First-principles data

Task: estimate the r2SCAN meta-GGA result for Ca2GaIr2Sn3 [Cm].
Answer: d_NN(Ir–Ga) 2.61 angstrom, d_NN(Ir–Sn) 2.68 angstrom and d_NN(Ca–Ir) 2.96 angstrom